DFT results

full-Heusler Ba<sub>2</sub>AuSb by PBEsol → polycrystalline Poisson's ratio ν (Hill average) 0.281, longitudinal wave velocity of the polycrystalline aggregate 2.899 km/s, aggregate shear-wave velocity V<sub>S</sub> 1.599 km/s, Debye temperature from elastic constants 164.9 K
magnesium silicide in Fm-3m, #225, -2% biaxial strain in the (111) plane by TM → strain-induced change in total energy 7.714 meV per atom, mean in-plane stress σ<sub>∥</sub> (positive = tensile) -3.027 GPa
SrZnW<sub>2</sub>O<sub>8</sub> in I-4, #82 by HSE06 → calculated band gap 4.2 eV
Ta<sub>2</sub>NbCN<sub>2</sub> in Cm, #8 by PBEsol → longitudinal wave velocity of the polycrystalline aggregate 7.016 km/s, aggregate shear-wave velocity V<sub>S</sub> 4.134 km/s, Debye temperature from elastic constants 616.5 K
Mg<sub>3</sub>Zn<sub>2</sub>S<sub>3</sub>Se<sub>2</sub> in R3m, #160, -0.75% uniaxial strain along [1-100] by r²SCAN (remark: without LO-TO splitting) → highest Γ-point phonon frequency 391 1/cm
WTiSi<sub>3</sub>C<sub>5</sub> in P3m1, #156, -1.6% uniaxial strain along [11-20] by PBEsol (remark: without LO-TO splitting) → highest Γ-point phonon frequency 823 1/cm
KLiCdS<sub>2</sub> in P2/c, #13 by LMBJ → electron band mass 0.47 m0
MgCd2Zn2S5 in Imm2 by BLYP (remark: without LO-TO splitting) → highest Γ-point phonon frequency 362 1/cm